First-principles data

formula  case  theory  remark  joint adsorption energy of both molecules prior to reaction, with negative values for bound states [eV]  energy change of reaction, separated reactants to products after desorption [eV]  final-state energy before desorption, relative to the separated reactants [eV]  energy change on desorption of both gaseous products [eV]
OH/H-terminated Si(100)-(2×1), one OH and one H per dimer, with the OH groups all on one side of the row  etch step (*Si)2(*SiH)Si(OH) + HF(g) + H2O(g) → (*Si)2(*SiH)SiF + H2O(g) + H2O(g) (HF replacing OH, with H2O as the proton's relay), surface unit cell of 1.18 nm²  ωB97M-V//r2SCAN+rVV10  not checked against measurements  -1.37  -0.33  -1.13  0.80